{"compound": "Zn5S4Se", "space_group": "I-4m2", "system": "-2.4% biaxial strain in the (001) plane", "method": "DFT-r2SCAN", "hole effective mass mh* harmonically averaged over directions [m_e]": 0.402, "E_strained − E_unstrained [meV per atom]": 7.311, "mean in-plane stress (negative in compression) [GPa]": -2.326}
{"compound": "KMgSb", "space_group": "P4/nmm", "system": "-1% biaxial strain parallel to (001)", "method": "DFT-PBE", "remark": "without LO-TO splitting", "maximum zone-center phonon frequency (no LO-TO splitting) [cm-1]": 264}